Computed values

Task: estimate the HSE result for Ca2Pt2Sn (space group Immm) (remark: doubtful: it includes the strain energy of another functional's geometry).
Answer: formation energy -1.00 eV/atom

Q: What does GGA-PBEsol give for RuSb2Y (space group P4/nmm)?
A: The formation energy is -0.67 eV/atom.

Task: estimate the MACE-MPA-0 (machine-learned potential) result for Mn2IrN (space group P-6m2).
Answer: formation energy -0.30 eV/atom

Task: estimate the GGA-PBEsol result for Cd2Cu2MgPtY3 (space group Amm2).
Answer: formation energy -0.46 eV/atom